MACE-MPA-0 (machine-learned potential) run on AlW3NbN5 (space group P3m1, no. 156) finished: E_f = -0.51 eV/atom